Simulation summary

Q: What does PET-OMat-S (machine-learned potential) give for Co₃Pd (R3̄m) (-3% biaxial strain in the (0001) plane, other dimensions held)?
A: The strain energy E_s is 32.47 meV/atom and the ⟨σ_∥⟩ (tension positive) is -13.87 GPa.

Q: What does EAM (force field) give for TaWMo (Fmm2) (-1.5% biaxial strain in the (001) plane)?
A: The strain energy E_s is 10.48 meV/atom and the ⟨σ_∥⟩ (tension positive) is -7.034 GPa.

Q: What does SCAN give for Ge₁₅Si (P3m1) (+2.4% biaxial strain in the (0001) plane) (remark: doubtful)?
A: The strain energy E_s is 14.12 meV/atom.

Task: estimate the PET-OMat-S+D3(BJ) (machine-learned potential) result for HfSSe (P2/m) (+1% uniaxial strain along [001], other dimensions held).
Answer: strain energy E_s 0.939 meV/atom and stress along the uniaxial loading direction (positive for tension) 1.307 GPa

Q: What does PET-MAD-S 1.6 (machine-learned potential) give for AgInSn (Cm) (+2% biaxial strain in the (010) plane) (remark: doubtful)?
A: The strain energy E_s is 3.157 meV/atom and the ⟨σ_∥⟩ (tension positive) is 0.990 GPa.

Q: What does PET-OMat-S (machine-learned potential) give for Mo₂S₃ (P2₁/m) (+1.2% biaxial strain in the (100) plane)?
A: The strain energy E_s is 2.424 meV/atom and the ⟨σ_∥⟩ (tension positive) is 1.875 GPa.

Q: What does GFN1-xTB (tight binding) give for wurtzite GaP (P63mc) (-1.5% biaxial strain in the (0001) plane)?
A: The strain energy E_s is 5.225 meV/atom and the ⟨σ_∥⟩ (tension positive) is -2.533 GPa.

Task: estimate the PET-MAD-S 1.6 (machine-learned potential) result for GaVO₄ (Pmc2₁) (-3% biaxial strain in the (001) plane, other dimensions held).
Answer: strain energy E_s 20.98 meV/atom and ⟨σ_∥⟩ (tension positive) -11.28 GPa

Q: What does DFT-PBEsol give for pyrite PtP₂ (+3% biaxial strain in the (001) plane, other dimensions held)?
A: The strain energy E_s is 40.08 meV/atom and the ⟨σ_∥⟩ (tension positive) is 12.94 GPa.

Task: estimate the PET-OMAD-S+D3(BJ) (machine-learned potential) result for WMoS₂Se₂ (P6̄m2) (+3% biaxial strain in the (0001) plane, other dimensions held).
Answer: strain energy E_s 26.26 meV/atom and ⟨σ_∥⟩ (tension positive) 7.558 GPa

Task: estimate the rigid-ion Morse (force field) result for BaTiO₃ (Pm) (+1.5% biaxial strain in the (001) plane, other dimensions held) (remark: doubtful).
Answer: strain energy E_s 6.127 meV/atom and ⟨σ_∥⟩ (tension positive) 4.895 GPa

Task: estimate the Tersoff (force field) result for GeSi₅ (Pm) (+3.6% shear strain between [010] and [001]).
Answer: strain energy E_s 3.899 meV/atom and tangential stress 1.696 GPa